Simulation summary

[r2SCAN+rVV10] Se (P41, #76): net magnetic moment μ = 0.00 μB/atom
[r2SCAN+U] CuFe2O4 (C2/m, #12): net magnetic moment μ = 0.00 μB/atom; vs observed: CuFe2O4 (spinel, Fd-3m): saturation moment per atom = 0.186 μB (0 K)
[r2SCAN+rVV10] AsGaO6Ti (P321, #150): net magnetic moment μ = 0.00 μB/atom
[r2SCAN] FeSn4Y2 (Amm2, #38): net magnetic moment μ = 0.00 μB/atom
[r2SCAN] In2N4Zn3 (I4/mmm, #139): net magnetic moment μ = 0.00 μB/atom
[r2SCAN] Ca5VP4 (Pmc21): net magnetic moment μ = 0.00 μB/atom
[r2SCAN] Fe2Ge3Sc3 (Cmcm, #63): net magnetic moment μ = 0.00 μB/atom
[r2SCAN] Co7FeMn4Zn8 (P1, #1): net magnetic moment μ = 1.43 μB/atom
[r2SCAN] CoHfLaSi (Amm2, #38): net magnetic moment μ = 0.41 μB/atom
[r2SCAN+rVV10] In2S5Sn2 (Pmmn, #59): net magnetic moment μ = 0.00 μB/atom
[r2SCAN+rVV10] BrO6P2Pm (P-1, #2) (remark: 4f moments left out): net magnetic moment μ = 0.00 μB/atom
[revTPSS] MnPd3 (P63/mmc): net magnetic moment μ = 0.00 μB/atom
[r2SCAN] WFeSi2 (P-6m2): net magnetic moment μ = 0.45 μB/atom
[r2SCAN+rVV10] Bi3ClO2S2 (I4mm, #107): net magnetic moment μ = 0.00 μB/atom
[r2SCAN+U] CoCsO2 (C2/c, #15): net magnetic moment μ = 0.33 μB/atom
[r2SCAN+U] BiWO4 (P21) (remark: the magnetic order is undecided): net magnetic moment μ = 0.17 μB/atom